Computed values

Within r²SCAN+rVV10, CsKCuAs (space group P21/m) is found to have an absolute value of the nuclear quadrupole coupling constant of potassium of 0.693 MHz, a max. NQR freq. (K) of 0.386 MHz, an electric field gradient (EFG) Vzz at copper nuclei of -9.81 ×10²¹ V/m², a Cu-site field-gradient asymmetry parameter of 0.04, an absolute value of the nuclear quadrupole coupling constant of copper of 52.2 MHz and a max. NQR freq. (Cu) of 26.1 MHz. Within r2SCAN meta-GGA, La3NiPt (space group P21/m) is found to have a ρλ figure of merit along the worst transport axis of 37.5 ×10⁻¹⁶ Ω m² and a transport spin polarization of 7 %.